Calculated properties

At the r2SCAN on HSE06 geometries level, a nitrogen–aluminum defect pair (N_i–Al_Ga) in α-GaN (charge 0, spin 1/2, about C1 symmetry, nucleus: Ga with 4 N at 1.89 to 1.94 Å, 2.78 Å from the atom with the most spin) (remark: the isotropic part lacks core polarization; in a test radical the isotropic part was over 25% off the all-electron value) shows an isotropic ⁶⁹Ga hyperfine coupling a of 93.4 MHz and an axial ⁶⁹Ga hyperfine coupling b (A∥ = a + 2b) of 13.1 MHz.
At the DD-PBE0 on HSE06 geometries level, Os on Ga's site in InGaZnO4 in P2/m (Ga and Zn ordered in rows, charge +3, spin 1, about Cs symmetry, nucleus: Ga with 4 O at 1.83 to 1.93 Å, 3.28 Å from the atom with the most spin) (remark: the isotropic part lacks core polarization) shows an isotropic ⁶⁹Ga hyperfine coupling a of 14.9 MHz and an axial ⁶⁹Ga hyperfine coupling b (A∥ = a + 2b) of 1.59 MHz.